Calculations on the etch step (*O)SiF(CH3)2 + HF(g) + H2O(g) → *OH + H2O(g) + SiF2(CH3)2(g) (HF breaking the last Si-O back bond, with H2O as the proton's relay) on α-cristobalite SiO2(101) with 4.9 single silanols per nm² (1.63 nm² cell) with rev-vdW-DF2//r2SCAN+rVV10 (remark: r2SCAN+rVV10 missed its lab check on barriers) yield an activation barrier (from the adsorbed state) of 0.86 eV, a transition-state energy (relative to the separated reactants) of -0.45 eV, a reverse barrier (from the adsorbed products) of 0.74 eV and an overall barrier (largest rise from any state to a later one, desorption included) of 1.26 eV.